DFT results

strontium platinum germanide SrPt<sub>3</sub>Ge<sub>2</sub> [P6<sub>3</sub>/mmc] / r²SCAN / hyperbolic bandwidth 1.35 eV / mean interband ε″ (800–2500 nm) 16